When a Ga atom (with a share of the trapped electrons; neighbours O at 1.80 and 1.93 Å; nearest metal In at 2.66 Å; 1.65 Å from the defect) at an O vacancy holding one H (charge -1; as H on metal; the missing O was bonded to 1 In and 2 Ga; nearest metals Ga at 1.6 Å, Ga at 1.8 Å, In at 2.3 Å, Zn at 3.2 Å and Zn at 3.2 Å) in low-density a-InGaZnO₄ (ρ = 4.75 g/cm³) is calculated with HSE06 on r2SCAN geometries (remark: such values missed their lab check; a learned potential made the glass; metals trap two of the electrons, and in HSE06 such forms are almost never as stable as charge +1), the C_Q(⁷¹Ga) is 53.2 MHz and the quadrupole asymmetry parameter η is 0.71.